Simulation summary

| compound | symmetry | system | functional | remark | result |
|---|---|---|---|---|---|
| Pb3SnS4 | P4/mmm | +1.6% biaxial strain in the (110) plane | PBEsol | doubtful: the k-mesh, or the interpolation on it, may be too coarse | mean NN distance 2.920 Å; shortest Pb–neighbor distance in the first coordination shell 2.920 Å; distance from Pb to its farthest first-shell neighbor 3.047 Å |
| cubic perovskite KNiF3 | - | +3% biaxial strain in the (001) plane, other dimensions held | PBE | - | mean NN distance 2.231 Å; shortest K–neighbor distance in the first coordination shell 2.914 Å; distance from K to its farthest first-shell neighbor 2.957 Å |